LDA gives Fe3In2Si4 (space group Cmcm) (remark: doubtful: it includes the strain energy of another functional's geometry) a heat of formation of -0.27 eV per atom.
mBEEF gives Ni2CuGa (space group P4/mmm) a heat of formation of -0.31 eV per atom.
r²SCAN gives Pd7LiCu4 (space group Pmm2) (remark: doubtful: it includes the strain energy of another functional's geometry) a heat of formation of -0.14 eV per atom.
GGA-PBEsol predicts that L12 PdCu3 has a heat of formation of -0.10 eV per atom.
GGA-PBEsol predicts that TiRh2Al (space group Fm-3m) has a heat of formation of -0.98 eV per atom.
PET-OMat-S (machine-learned potential) predicts that ScNi2Zn (space group P4/mmm) has a heat of formation of -0.39 eV per atom.
HSE predicts that BiTeSe3 (space group P2_1/m) (remark: doubtful: it includes the strain energy of another functional's geometry) has a heat of formation of -0.06 eV per atom.
HSE predicts that Fe2Ni2OsIr7 (space group Cmm2) (remark: doubtful) has a heat of formation of -0.05 eV per atom.
GGA-PBEsol predicts that Ga2GeTe (space group Aem2) has a heat of formation of -0.14 eV per atom.
PET-OMat-S (machine-learned potential) predicts that NbPt2Ni (space group I4/mmm) has a heat of formation of -0.58 eV per atom.
mBEEF predicts that Tl3Bi (space group P63/mmc) (remark: doubtful: it includes the strain energy of another functional's geometry) has a heat of formation of 0.02 eV per atom.
GGA-PBEsol predicts that LiIn2BiSe2 (space group I-4m2) has a heat of formation of -0.48 eV per atom.
LDA predicts that C7H5BrO2 (space group P2_1) (remark: doubtful: it includes the strain energy of another functional's geometry) has a heat of formation of -0.27 eV per atom.
r²SCAN gives TaCrNi6 (space group Pmm2) a heat of formation of -0.15 eV per atom.
r²SCAN gives Sc3As2S (space group P-3m1) a heat of formation of -1.80 eV per atom.
r²SCAN gives Sc2CuGe3 (space group P-6m2) a heat of formation of -0.47 eV per atom.
GGA-PBEsol gives LiIn3P2Te2 (space group P-4m2) a heat of formation of -0.37 eV per atom.
r²SCAN gives LiFePb2O6 (space group I4/m) a heat of formation of -1.25 eV per atom.
rMS-RPBEl predicts that PtCu6 (space group R-3) has a heat of formation of -0.08 eV per atom.
GGA-PBEsol predicts that BaSrCeFeO6 (space group F-43m) has a heat of formation of -2.65 eV per atom.
HSE06+D3(BJ) predicts that C4H9Sb7 (space group P2_1/m) has a heat of formation of 0.33 eV per atom.
MS2 predicts that Sr3SnS (space group Pm-3m) has a heat of formation of -1.16 eV per atom.
GGA-PBEsol predicts that Ag2TiS3 (space group Cmc2_1) has a heat of formation of -0.65 eV per atom.
Experimentally, BaWO4 (tetragonal, I41/a) has a formation enthalpy of -1634 kJ/mol. GGA-PBEsol predicts that BaWO4 (space group Cmcm) has a heat of formation of -2.64 eV per atom.